Calculated properties

At the EAM (force field) level, Mo2W (space group P-3m1, #164) (biaxial ε_∥ = -1%, (0001) plane) shows a frequency of the lowest Γ-point optical mode (negative values denote imaginary frequencies) of 162.2 cm^-1.
At the rev-vdW-DF2 level, Ge2Ta (space group I4/mmm, #139) (ε_[100] = +1%, uniaxial) shows a frequency of the lowest Γ-point optical mode (negative values denote imaginary frequencies) of 146.7 cm^-1.
At the PBE+D3(BJ) level, F4Hf (space group P2/c, #13) shows a frequency of the lowest Γ-point optical mode (negative values denote imaginary frequencies) of 93.00 cm^-1.
At the MACE-MPA-0 (machine-learned potential) level, Co4Li2ScTa (space group R-3m, #166) shows a frequency of the lowest Γ-point optical mode (negative values denote imaginary frequencies) of 90.85 cm^-1.
According to DFT-PBEsol, 4H-CGe (space group P63mc, #186) has a frequency of the lowest Γ-point optical mode (negative values denote imaginary frequencies) of 114.6 cm^-1, a mean high-frequency relative permittivity of 8.016, a directionally averaged long-wavelength refractive index of 2.831 and a birefringence (n_e − n_o) of 0.043.
At the DFT-PBEsol level, In2PAs (space group P-4m2) (at 4 GPa) shows a frequency of the lowest Γ-point optical mode (negative values denote imaginary frequencies) of 55.31 cm^-1.
At the optB88-vdW level, ordered W0.5Mo0.5Se2 (space group P-6m2, #187) shows a frequency of the lowest Γ-point optical mode (negative values denote imaginary frequencies) of 20.36 cm^-1.
According to PET-MAD-S 1.6 (machine-learned potential), AlF6LiZn (space group P312, #149) has a frequency of the lowest Γ-point optical mode (negative values denote imaginary frequencies) of 144.7 cm^-1.
According to MACE-MPA-0 (machine-learned potential), BCFeLu (space group P4mm, #99) has a frequency of the lowest Γ-point optical mode (negative values denote imaginary frequencies) of 32.87 cm^-1.
According to DFT-PBE, Mo2N3Ti (space group P63/mmc, #194) has a frequency of the lowest Γ-point optical mode (negative values denote imaginary frequencies) of 97.96 cm^-1.
At the GFN1-xTB (tight binding) level, C3GeSi3Sn (space group P3m1, #156) shows a frequency of the lowest Γ-point optical mode (negative values denote imaginary frequencies) of 63.62 cm^-1.
At the vdW-DF-cx level, CdO2Sn (space group P4mm, #99) shows a frequency of the lowest Γ-point optical mode (negative values denote imaginary frequencies) of 112.9 cm^-1.
According to DFT-PBE, HgNa2O2 (space group I4/mmm, #139) (biaxial ε_∥ = +2.4%, (001) plane) has a frequency of the lowest Γ-point optical mode (negative values denote imaginary frequencies) of 102.3 cm^-1, a mean high-frequency relative permittivity of 3.517 and a directionally averaged long-wavelength refractive index of 1.875.
According to DFT-PBEsol, O4PTa (space group Cmmm, #65) has a frequency of the lowest Γ-point optical mode (negative values denote imaginary frequencies) of 123.0 cm^-1.
At the DFT-PBEsol level, Heusler GeNi2Zn (at a pressure of 1.5 GPa) shows a frequency of the lowest Γ-point optical mode (negative values denote imaginary frequencies) of 153.7 cm^-1.
According to DFT-PBE, NiRuSi2 (space group P21, #4) has a frequency of the lowest Γ-point optical mode (negative values denote imaginary frequencies) of 132.1 cm^-1.
At the RPBE level, B1 HfN (-3% axial strain along [001] at fixed cross-section) shows a frequency of the lowest Γ-point optical mode (negative values denote imaginary frequencies) of 461.8 cm^-1.
At the DFT-PBEsol level, wurtzite SnC (space group P63mc) shows a frequency of the lowest Γ-point optical mode (negative values denote imaginary frequencies) of 97.32 cm^-1.
According to DFT-PBEsol, GaAlN2 (space group P3m1) (-2% biaxial strain in the (0001) plane) has a frequency of the lowest Γ-point optical mode (negative values denote imaginary frequencies) of 176.0 cm^-1.
According to PBE+D3(BJ)-ATM, ordered Sc0.5In0.5N (space group P4/mmm, #123) (ε_[001] = +2%, uniaxial) has a frequency of the lowest Γ-point optical mode (negative values denote imaginary frequencies) of 149.8 cm^-1.
According to PET-OMat-S (machine-learned potential), CoCu2Ga (space group P4mm) has a frequency of the lowest Γ-point optical mode (negative values denote imaginary frequencies) of 146.4 cm^-1.
According to PBE+D3(BJ), 2H-SnS2 (space group P-3m1) (+0.75% shear strain between [11-20] and [0001]) has a frequency of the lowest Γ-point optical mode (negative values denote imaginary frequencies) of 200.4 cm^-1.
In experiments on unstrained SZn (SZn type), the electronic permittivity is 5.07. At the DFT-PBEsol level, wurtzite SZn (-3% axial strain along [11-20] at fixed cross-section) shows a frequency of the lowest Γ-point optical mode (negative values denote imaginary frequencies) of 67.58 cm^-1 and a mean high-frequency relative permittivity of 6.007.
At the rigid-ion Morse (force field) level, Ruddlesden-Popper Sr2TiO4 (space group I4/mmm) (+1.5% biaxial strain in the (100) plane, other dimensions held) shows a frequency of the lowest Γ-point optical mode (negative values denote imaginary frequencies) of 103.3 cm^-1.
At the DFT-PBE level, GaIn3P3Sb (space group R3m, #160) shows a frequency of the lowest Γ-point optical mode (negative values denote imaginary frequencies) of 55.40 cm^-1.
According to PET-MAD-S 1.6+D3(BJ) (machine-learned potential), Be3HgS2Se2 (space group Pmm2, #25) has a frequency of the lowest Γ-point optical mode (negative values denote imaginary frequencies) of 27.94 cm^-1.
At the PET-OMat-S (machine-learned potential) level, Mn4CoNi5 (space group P4/mmm) (remark: doubtful: it relaxed to a cell whose proportions differ from the given one's by over 8%) shows a frequency of the lowest Γ-point optical mode (negative values denote imaginary frequencies) of 68.48 cm^-1.
According to rVV10, Br6CdGe2 (space group P-3m1, #164) has a frequency of the lowest Γ-point optical mode (negative values denote imaginary frequencies) of 17.56 cm^-1.
At the DFT-PBEsol level, CdMgSSe (space group R3m, #160) (ε_[0001] = +2.4%, uniaxial) shows a frequency of the lowest Γ-point optical mode (negative values denote imaginary frequencies) of 47.17 cm^-1.
According to MACE-MPA-0 (machine-learned potential), BrClLi6O2 (space group P4/mmm, #123) has a frequency of the lowest Γ-point optical mode (negative values denote imaginary frequencies) of 100.2 cm^-1.
At the PET-OMat-S (machine-learned potential) level, SrZrPd2As2 (space group R3m) shows a frequency of the lowest Γ-point optical mode (negative values denote imaginary frequencies) of 43.79 cm^-1.
According to EAM (force field), CoNiPd (space group P3m1, #156) has a frequency of the lowest Γ-point optical mode (negative values denote imaginary frequencies) of 87.43 cm^-1.